an F guest atom in an interstitial hole of the asymmetric 70° (10 -6 -4 1)/(8 -6 -2 -9) grain boundary of A3 (hcp) Ru (site ranked 26 of 79 by stability with a machine-learned interatomic potential (1 = most stable), 0.99 solute atoms/nm²) was studied in RPBE (remark: not checked against measurements; it moved off that site as it relaxed), where its energy change on moving the solute from its most stable site in bulk Ru to this site (negative if bound) equals -1.97 eV.